{"compound": "MgYCuGa", "space_group": "F-43m", "method": "BEEF-vdW", "N(E) within ~0.2 eV of EF [states/eV per atom]": 0.359, "average electron speed at the Fermi level [10⁵ m/s]": 7.163}